single aluminum adatom on the (110) surface of molybdenum with half a monolayer of oxygen ordered (2×1) in threefold hollow sites, including any reaction with the surface by GGA-PBEsol (remark: the same calculation in r2SCAN+rVV10 missed its lab check; it reacts with the surface, and a lower structure may well be missing) -> adatom adsorption energy vs. free atom, sign chosen so that positive means bound 3.47 eV
single Nb atom adsorbed on Cu(100), unreacted with the surface by GGA-PBEsol (remark: the same calculation in r2SCAN+rVV10 missed its lab check; the program warned about an electronic state) -> adatom adsorption energy vs. free atom, sign chosen so that positive means bound 4.40 eV